Computed values

N12-SX predicts that CaSnO3 (space group P4/mbm) has a calculated minimum direct band gap of 4.361 eV and a median optical excitation energy of 10.61 eV. r²SCAN+SOC gives ScRhSn (space group Pnma) a cell volume per atom of 19.4 Å3/atom. vdW-DF-cx predicts that F (space group I4/m) (at 2 gigapascals) has a hole effective mass (harmonic mean over directions) of 4.787 m₀. GAM gives β-cristobalite-type GeO2 (space group I-42d) a calculated Eg of 3.72 eV. In experiments on GeO2 (amorphous), the optical gap is 5.63 eV. GAM gives Ba2AgNiSb2 (space group P-6m2) a magnetic moment per atom of 0.05 μB per atom. DFT (LDA) predicts that FePd2Au (space group R-3m) has a cell volume per atom of 14.2 Å3/atom. DFT-PBEsol gives AgFeRh4Al2 (space group P4/mmm) a second-order elastic constant C13 of 181.9 GPa, a second-order elastic constant C33 of 255.6 GPa, a second-order elastic constant C44 of 115.8 GPa, a largest on-site spin moment of 3.183 μ_B, a Voigt-Reuss-Hill Poisson ratio ν_VRH of 0.334 and a longitudinal sound velocity vl (polycrystalline) of 5.714 km s⁻¹. DFT-HSE06 predicts that HgIn7 (space group Fm-3m) (remark: doubtful: it includes the strain energy of another functional's geometry) has an E_form of 0.00 eV atom⁻¹. DFT-r2SCAN gives Sn4C2TeSe (space group P-6m2) (at 9 gigapascals) (remark: doubtful) a density of states N(E) averaged over approximately EF ± 0.2 eV of 0.350 states/eV per atom. mBEEF predicts that SrPd5 (space group F-43m) has a calculated Eg of 0.00 eV. HSE06+D3(BJ) gives SbTeSe4 (space group C2) (remark: doubtful: it includes the strain energy of another functional's geometry) an E_form of -0.04 eV atom⁻¹. DFT-r2SCAN predicts that CrWMo2C2N2 (space group P-3m1) has a density of states N(E) averaged over approximately EF ± 0.4 eV of 0.358 states/eV per atom. TM predicts that Ge3SSe3Te2 (space group P3m1) has a density of states N(E) averaged over approximately EF ± 0.2 eV of 0.456 states/eV per atom. SevenNet-0 (machine-learned potential) predicts that La4IrO7 (space group C2/m) has a cell volume per atom of 15.7 Å3/atom. DFT-PBEsol gives FePdNi (space group Ama2) a magnetic moment per atom of 1.26 μB per atom. PET-OMat-S (machine-learned potential) gives PbHg5S2Te4 (space group P3m1) (remark: without LO-TO splitting) a highest Γ-point phonon frequency of 229 cm-1. DFT-PBEsol gives Cu2GeS2Te (space group Imm2) a lowest optical-branch frequency at the BZ center (negative for an imaginary mode) of 65.08 cm-1. vdW-DF-cx gives ZrTiPd2Si2 (space group P-4m2) (remark: doubtful: it includes the strain energy of another functional's geometry) an E_form of -0.70 eV atom⁻¹. DFT-r2SCAN gives NiTa2Ge2 (space group C2/m) a cell volume per atom of 14.9 Å3/atom. DFT-PBEsol predicts that Y2TeS (space group R-3m) has a density of states N(E) averaged over approximately EF ± 0.2 eV of 0.363 states/eV per atom, a ⟨vF⟩ of 3.863 10⁵ m/s, a G_Hill of 39.71 GPa, a Young's modulus (Voigt–Reuss–Hill average) of 102.5 GPa, an energy relative to the P63/mmc phase of 44.11 meV per atom and a Voigt-Reuss-Hill Poisson ratio ν_VRH of 0.291. DFT-PBEsol predicts that CsLuCdS3 (space group Cmcm) has an E_form of -1.42 eV atom⁻¹. PET-OMAD-S (machine-learned potential) predicts that In2AsP (space group Imm2) has a cell volume per atom of 21.5 Å3/atom. DFT-r2SCAN gives Ag10Te4SeS (space group C2) (at 3 gigapascals) an a-axis lattice constant of 4.524 Å, a cell length b of 13.33 Å, a c of 12.73 Å, a density of 7.363 g cm⁻³, an average nearest-neighbor distance of 2.603 Å and a shortest Te nearest-neighbour distance of 2.707 Å. DFT-HSE06 predicts that In2BiSe (space group Fd-3m) (remark: doubtful: it includes the strain energy of another functional's geometry) has a configurational energy (C2/m ordering taken as zero) of 49.43 meV per atom. DFT-PBEsol predicts that Nb2Co3NiSi4 (space group P-4m2) has a lowest optical-branch frequency at the BZ center (negative for an imaginary mode) of 106.7 cm-1. DFT-HSE06 gives Sc3InAl2N6 (space group Amm2) (+2.4% uniaxial strain along [010]) a calculated minimum direct band gap of 1.890 eV, an energy relative to the unstrained structure of 4.852 meV per atom and a σ (uniaxial, tension positive) of 6.024 GPa. SCAN gives Fe6GaGe (space group P-6m2) (biaxially strained by -3% in the (0001) plane) a magnetic moment per atom of 1.79 μB per atom. HISS predicts that RhCu3Al3 (space group R3m) has a density of states N(E) averaged over approximately EF ± 0.2 eV of 0.298 states/eV per atom. PET-OMat-S (machine-learned potential) predicts that TaCu2 (space group Cmcm) has an E_form of 0.13 eV atom⁻¹. r²SCAN+D3(BJ) predicts that C6F6 (space group P2_1/c) has an E_form of -0.96 eV atom⁻¹. MS-PBEl predicts that Ag3TiF7 (space group Cm) (remark: doubtful: it includes the strain energy of another functional's geometry) has an E_form of -1.94 eV atom⁻¹. LDA+U gives LiFePb2O6 (space group I4/m) a density of states N(E) averaged over approximately EF ± 0.2 eV of 0.331 states/eV per atom, a spin polarisation of the electronic states near the Fermi level of 2.18 % and a largest on-site spin moment of 2.488 μ_B.